DFT results

Task: estimate the r2SCAN+rVV10 result for LaNp2Te6Tl3 in C2/m.
Answer: nearest neighbours (Np–Te) 3.16 Å, nearest neighbours (La–Te) 3.21 Å and nearest neighbours (Tl–Te) 3.43 Å

Q: What does r2SCAN+rVV10 give for BiCs3Nd2Se6 in C2/m?
A: The nearest neighbours (Bi–Se) is 2.97 Å, the nearest neighbours (Nd–Se) is 2.98 Å and the nearest neighbours (Cs–Se) is 3.58 Å.

Q: What does DFT (r2SCAN) give for LaIr2Ge in I41/amd?
A: The nearest neighbours (Ir–Ge) is 2.48 Å and the nearest neighbours (La–Ir) is 3.16 Å.

Task: estimate the DFT (r2SCAN) result for Ga3MgY4 in P4/mmm.
Answer: nearest neighbours (Y–Ga) 3.10 Å and nearest neighbours (Y–Mg) 3.16 Å

Task: estimate the DFT (r2SCAN) result for NiP4Ru in P2/m.
Answer: nearest neighbours (P–P) 2.19 Å, nearest neighbours (Ni–P) 2.26 Å and nearest neighbours (Ru–P) 2.34 Å

Q: What does r2SCAN+U give for BrCl2MnNa in Cmcm?
A: The nearest neighbours (Mn–Cl) is 2.56 Å, the nearest neighbours (Mn–Br) is 2.71 Å and the nearest neighbours (Na–Br) is 2.92 Å.

Task: estimate the r2SCAN+U result for CsK2PuO5 in Immm.
Answer: nearest neighbours (Pu–O) 1.93 Å, nearest neighbours (K–O) 2.71 Å and nearest neighbours (Cs–O) 3.22 Å

Task: estimate the r2SCAN+U result for MgIn6WO12 in P-1.
Answer: nearest neighbours (W–O) 2.03 Å, nearest neighbours (Mg–O) 2.05 Å and nearest neighbours (In–O) 2.12 Å

Task: estimate the DFT (r2SCAN) result for F2Na2O8SiU2 in I41/amd.
Answer: nearest neighbours (Si–O) 1.62 Å, nearest neighbours (U–O) 1.82 Å, nearest neighbours (U–F) 2.21 Å and nearest neighbours (Na–F) 2.30 Å

Task: estimate the DFT (r2SCAN) result for Li3Sb2Yb in P-3m1.
Answer: nearest neighbours (Li–Sb) 2.73 Å, nearest neighbours (Li–Li) 2.86 Å and nearest neighbours (Yb–Sb) 3.17 Å

Q: What does r2SCAN+rVV10 give for As2K4Pt in R-3m?
A: The nearest neighbours (Pt–As) is 2.34 Å, the nearest neighbours (K–As) is 3.36 Å and the nearest neighbours (K–Pt) is 3.38 Å.

Task: estimate the DFT (r2SCAN) result for Er4Ni2InGe4 in C2/m.
Answer: nearest neighbours (Ni–Ge) 2.35 Å, nearest neighbours (In–Ge) 2.82 Å and nearest neighbours (Er–Ge) 2.88 Å

Task: estimate the DFT (r2SCAN) result for AlIrF6 in R-3.
Answer: nearest neighbours (Al–F) 1.81 Å and nearest neighbours (Ir–F) 2.01 Å

Q: What does DFT (r2SCAN) give for GeRu5Si4 in P4/mmm?
A: The nearest neighbours (Ru–Si) is 2.52 Å and the nearest neighbours (Ru–Ge) is 2.59 Å.

Task: estimate the DFT (r2SCAN) result for GaY4Zn3 in R-3m.
Answer: nearest neighbours (Y–Zn) 3.03 Å and nearest neighbours (Y–Ga) 3.09 Å

Q: What does DFT (r2SCAN) give for As2NV4 in Pbam?
A: The nearest neighbours (V–N) is 1.97 Å and the nearest neighbours (V–As) is 2.47 Å.

Q: What does r2SCAN+rVV10 give for Cs3LiPu2Cl9 in P-3m1?
A: The nearest neighbours (Li–Cl) is 2.55 Å, the nearest neighbours (Pu–Cl) is 2.71 Å and the nearest neighbours (Cs–Cl) is 3.75 Å.

Task: estimate the r2SCAN+rVV10 result for C7H8Cl3N4ORe in P-1.
Answer: nearest neighbours (C–H) 1.08 Å, nearest neighbours (C–N) 1.34 Å, nearest neighbours (Re–O) 1.67 Å and nearest neighbours (Re–Cl) 2.36 Å

Q: What does r2SCAN+rVV10 give for BaBr5Cs2Tl in Cmc21?
A: The nearest neighbours (Tl–Br) is 3.09 Å, the nearest neighbours (Ba–Br) is 3.12 Å and the nearest neighbours (Cs–Br) is 3.53 Å.

Task: estimate the DFT (r2SCAN) result for NbZn12 in I4/mmm.
Answer: nearest neighbours (Zn–Zn) 2.50 Å and nearest neighbours (Nb–Zn) 2.96 Å

Q: What does r2SCAN+rVV10 give for C12H12N2O2S2 in P21/c?
A: The nearest neighbours (C–H) is 1.08 Å, the nearest neighbours (O–N) is 1.30 Å, the nearest neighbours (C–N) is 1.36 Å and the nearest neighbours (C–S) is 1.74 Å.

Q: What does DFT (r2SCAN) give for FePt9V2 in P4/mmm?
A: The nearest neighbours (V–Pt) is 2.72 Å, the nearest neighbours (Fe–Pt) is 2.75 Å and the nearest neighbours (Pt–Pt) is 2.75 Å.

Task: estimate the DFT (r2SCAN) result for GaH6Na3 in Cmc21.
Answer: nearest neighbours (Ga–H) 1.58 Å and nearest neighbours (Na–H) 2.14 Å

Q: What does DFT (r2SCAN) give for BaO8SiV2 in C2/m?
A: The nearest neighbours (V–O) is 1.66 Å, the nearest neighbours (Si–O) is 1.76 Å and the nearest neighbours (Ba–O) is 2.77 Å.